formula	space group	system	functional	remark	Hf-177 isotropic HFCC [MHz]	dipolar ¹⁷⁷Hf hyperfine coupling constant T (A∥ = a<sub>iso</sub> + 2T) [MHz]
polar orthorhombic HfO<sub>2</sub>	Pca2<sub>1</sub>, no. 29	(Sr<sub>Hf</sub> + N<sub>O</sub>) complex, charge 0, spin 1/2, on the O site with 3 Hf at a mean 2.10 Å, about C1 symmetry, nucleus: Hf with 7 O at 2.02 to 2.34 Å, 2.97 Å from the atom with the most spin	DD-PBE0 on HSE06 geometries	the electron may be partly the host's own; the isotropic part lacks core polarization	11.2	1.74